Calculated properties

Ni2CuZn intermetallic (space group Fm-3m), V_{Ni}^0 defect, 32-site supercell, all Δμ = 0 relative to the elemental phases; PBEsol; formation energy 0.96 eV